crystal  space group  method  remark  result
cubic Zr4O7F  P-43m, #215  r²SCAN  the magnetic order is undecided  maximum local moment m_max 0.11 μB; net magnetization 0.08 T; magnitude of the spin polarization at the Fermi level 90 %
rhombohedral nickel beryllium phosphide Ni4Be4P  R3m, #160  PBEsol  -  K_0 182 GPa
triclinic Zn7Al2Br4O14H14Cl2F4  P-1, #2  r2SCAN+rVV10  -  ΔE_f -1.56 eV atom⁻¹
orthorhombic K2BC3F  Pmm2, #25  G0W0 from r2SCAN  -  theoretical lowest direct energy gap at the G0W0 level including spin–orbit interaction 1.43 eV; theoretical difference between the direct and fundamental band gaps (G0W0+SOC) 0.00 eV